Simulation summary

| crystal | symmetry | system | functional | remark | result |
|---|---|---|---|---|---|
| F_O in amorphous In-Ga-Zn-O (In:Ga:Zn = 5:1:3) | - | on O site, pre-defect bond distances 1.88 Å to Ga and 2.16/2.18/2.23 Å to In | DD-PBE0 | a learned potential made the glass; not checked against measurements; one site in one model | Fermi level, counted upwards from the conduction band minimum, at which the ion takes two electrons and parts into a neutral O vacancy and a distant ion (charge +1) 0.73 eV |
| beta-Ga2O3 | C2/m | N on O's site next to interstitial H, on the O site with 3 Ga neighbours at a mean 1.87 Å, net spin 0 μB at charge +2 and 1 μB at charge +1, in a metastable form at charge +1 | r2SCAN meta-GGA | one charge is never the lowest (negative U); the pair isn't bound at some charges; from an extrapolated curve; such barriers missed their lab check, and real ones can be far lower | classical activation energy for electron capture at charge +2, from the CC diagram 0.08 eV |